The (001) facet of Hf2TiN2 [C2/m] (22.5 Å slab) was studied in HSE06 hybrid DFT, where its work function Φ equals 3.1 eV.
The (110) facet of Nb5W3 [P4/mmm] (4.5 Å slab) was studied in r2SCAN meta-GGA, where its work function Φ equals 4.5 eV.
Within r2SCAN meta-GGA, the (110) facet of ordered Nb2W0.5Mo2.5 [P4/mmm] (9.0 Å slab) is found to have a work function Φ of 4.4 eV.
The (110) facet of HfPd2Cu [P4/mmm] (7.1 Å slab) was studied in GGA-PBEsol, where its work function Φ equals 4.5 eV.
Within HSEsol, the (101) facet of Hf5Te4 [I4/m] (7.0 Å slab) is found to have a work function Φ of 3.9 eV.
The (100) surface of SrMgAu5 [I-4m2] (3.6 Å film) was studied in HSE06 hybrid DFT, where its work function Φ equals 4.6 eV.
The (010) surface of Ni5Ge [Cmmm] (5.2 Å film) was studied in DFT-LDA, where its work function Φ equals 5.1 eV.
Within r2SCAN meta-GGA, the (100) facet of nickel(II) telluride (NiTe) [I4/m] (9.0 Å slab) is found to have a work function Φ of 4.6 eV.
The (001) facet of Sc2As [P4/nmm] (22.3 Å slab) was studied in r2SCAN+D3(BJ)-ATM, where its work function Φ equals 2.5 eV.
Within SG4, the (100) surface of Au2Ag2SnBi [I4mm] (4.1 Å film) is found to have a work function Φ of 3.6 eV.
Within r2SCAN meta-GGA, a (110) film of Fe5WSi4 (slab thickness of about 8 Å, surface indexed in the ordered cell) is found to have a work function Φ of 4.8 eV.
The (0001) facet of PdNi2Sn4 [R-3m] (8.9 Å slab) was studied in AM05, where its work function Φ equals 3.8 eV.
A (010) film of Ce2Ru2Al (film thickness ~10 Å) was studied in BEEF-vdW, where its work function Φ equals 2.8 eV.
A (001) film of La5RuTe4 (slab thickness of about 10 Å, surface indexed in the ordered cell) was studied in GGA-PBEsol, where its work function Φ equals 3.3 eV.
Within GGA-PBEsol, the (100) facet of ErCu2Si2 [I4/mmm] (7.8 Å slab) is found to have a work function Φ of 4.1 eV.
Within MS-PBEl, a sheet of TaSn2S4Se2 [Cm] (number of layers: 1) is found to have a work function Φ of 5.4 eV.
A Sn-for-In substitution (Sn_In) in a sheet of In2Po5 (sublattice concentration 1/10) was studied in GGA-PBEsol, where its work function Φ equals 4.1 eV.
Within HSE06 hybrid DFT, the (100) facet of Ag2CuSnTe4 [I-42m] (9.2 Å slab) is found to have a work function Φ of 5.1 eV.
Within HSE06 hybrid DFT, the (100) facet of SrAu2Sn2 [P2_1/m] (9.5 Å slab) is found to have a work function Φ of 3.9 eV.
Within rev-vdW-DF2, a sheet of Hf2TiSe4Te2 [C2/m] (number of layers: 1) (remark: doubtful) is found to have a work function Φ of 5.1 eV.
Within r2SCAN meta-GGA, the (100) facet of CaAg2Zn2 [I4/mmm] (6.3 Å slab) is found to have a work function Φ of 3.8 eV.
Within HISS, the (110) surface of Mo2C [Pbcn] (3.7 Å film) is found to have a work function Φ of 3.5 eV. Experimentally, Mo2C (phase not stated) has a work function of 4.74 eV.
Within optB88-vdW, the (11-20) facet of LaIrAs2 [R-3m] (8.1 Å slab) is found to have a work function Φ of 4.0 eV.
Within GGA-PBEsol, the (110) surface of SmNbO4 [C2/c] (9.7 Å film) is found to have a work function Φ of 4.4 eV.
The (110) facet of CoCuAl2 [Fm-3m] (6.1 Å slab) was studied in r2SCAN+rVV10, where its work function Φ equals 4.8 eV.
The (0001) facet of IrPt3Sb8 [R-3] (7.5 Å slab) was studied in GGA-PBEsol, where its work function Φ equals 4.5 eV.
Within HSE06 hybrid DFT, a (10-10) film of CoPd (about 9 Å thick ({211} on the underlying cubic axes), with Pt for the outermost Pd) is found to have a work function Φ of 4.8 eV.
Within HISS, the (110) facet of Ti2MoFe [P4/mmm] (4.3 Å slab) is found to have a work function Φ of 4.2 eV.
Within DFT-LDA, a (001) film of Sc3Se (thickness ≈ 8 Å, In substituted for the outermost Sc) is found to have a work function Φ of 4.2 eV.
Within GGA-PBEsol, the (100) facet of TiAu4 [I4/m] (12.9 Å slab) is found to have a work function Φ of 5.1 eV.
The (111) facet of L12 titanium trialuminide (6.8 Å slab) was studied in GGA-PBEsol, where its work function Φ equals 4.6 eV.
The (100) facet of InCu3Au4Sn4 [C2/m] (6.6 Å slab) was studied in r2SCAN meta-GGA (remark: doubtful: the k-mesh, or the interpolation on it, may be too coarse), where its work function Φ equals 4.3 eV.